First-principles data

Within GGA-PBEsol, CuAl2 (copper dialuminide) (#139) (keeping the RuAl2 lattice) is found to have a lowest optical phonon at the zone centre (negative if imaginary) of 192.1 cm⁻¹.